First-principles data

crystal  symmetry  case  theory  remark  result
monoclinic La2CdSnO6  P21/c  -  DFT (PBEsol)  -  electron effective mass m* 0.60 m_e
cubic perovskite RbMnF3  Pm-3m  Cu_Mn, substitution level 1/8  DFT-LDA  -  total spin magnetic moment of the cell 4 μ_B; highest spin magnetic moment among all atomic sites 4.309 μ_B
(11-20) rhombohedral InGaMgO4 surface  R3m  5.0 Å thick layer  r2SCAN meta-GGA  -  computed band gap 2.09 eV
Al4SnO8  C2/m  neutral O vacancy (next to 4 Al), 39-atom cell  PBE0@PBE  -  computed width of the largest electronic gap close to EF 3.823 eV; computed energy gap between occupied and unoccupied states 3.823 eV
La2BiO2  I4/mmm  (101) surface, 3.9 Å film  DFT (PBEsol)  -  vacuum work function 3.12 eV
orthorhombic TiVSi2  Cmmm  -  DFT (PBEsol)  -  heat of formation -0.49 eV per atom
orthorhombic Cs6Cl5Br  Cmmm  Se_Cl (site 2 of 3), 20% Se-doped  DFT (PBE)  doubtful: the moment doesn't fit the electron count, so bands are partly filled on this k-mesh  total spin magnetic moment of the cell 0.667 μ_B; highest spin magnetic moment among all atomic sites 0.346 μ_B
rhombohedral BiSbSeTe2  R3m  nanosheet, N = 2 layers  PBE+D3(BJ)  -  energy of cleavage 0.47 J m⁻²
hexagonal Ta2NbN3  P-62c  -  DFT (PBEsol)  -  lattice parameter a 5.184 Å; lattice parameter c 5.792 Å
trigonal Sr2CaO3  P-3m1  neutral Ca_Sr, in-plane biaxial strain of -2.4%, (0001) orientation (pseudocubic {111}), 24-atom simulation cell  DFT-LDA  -  computed width of the largest electronic gap close to EF 3.175 eV; computed energy gap between occupied and unoccupied states 3.175 eV
SnSiC2  P3m1  -  PET-OMAD-S (machine-learned potential)  without LO-TO splitting  highest-frequency Γ mode without LO–TO splitting 827 cm⁻¹
(11-20) A-type Y2O3 surface  P-3m1  3.6 Å thick layer  HSE06@PBE  -  IP 5.75 eV